DFT results

| formula | system | method | remark | highest occupied energy level in the top half of the slab with respect to vacuum [eV] | lowest unoccupied state in the upper half of the slab, referenced to the vacuum level [eV] |
|---|---|---|---|---|---|
| clean GaAs(110) surface after uptake of 8.9 Br atoms/nm² | 1.35 nm^2 surface supercell | HSE06//r²SCAN+rVV10 | a rebuilt layer, which a real surface needn't reach; r2SCAN+rVV10 missed its lab check on level shifts | -6.66 | -4.30 |
| GaN(0001) with F at three quarters of a monolayer relative to top Ga, after HF adsorption of 3.8 per nm² | 1.05 nm^2 surface supercell | HSE06//r²SCAN+rVV10 | a rebuilt layer, which a real surface needn't reach; the polar slab has an unscreened field | -8.25 | -4.13 |
| Ge(111):H (1 ML H on the top Ge atoms) after adsorption of 21.7 O per nm² | 1.25 nm^2 surface supercell | HSE06//r²SCAN+rVV10 | a rebuilt layer, which a real surface needn't reach; r2SCAN+rVV10 missed its lab check on level shifts | -6.59 | -4.97 |
| hydroxylated monoclinic ZrO2(001), with 7.5 bridging OH per nm², after adsorbing 7.5 HCl per nm² | 1.07 nm² cell | HSE06//r²SCAN+rVV10 | a rebuilt layer, which a real surface needn't reach | -8.12 | -3.62 |
| α-MoO3(010) (initially bare) at a coverage of 3.1 HBr/nm² | 1.29 nm^2 surface supercell | HSE06//r²SCAN+rVV10 | a rebuilt layer, which a real surface needn't reach; the slab may be too thin | -7.20 | -6.21 |
| rearranged fluorinated (0001) surface of hexagonal La2O3, with F, after uptake of 1.7 HF per nm² | 1.20 nm^2 surface supercell | HSE06//r²SCAN+rVV10 | a rebuilt layer, which a real surface needn't reach | -6.93 | -0.93 |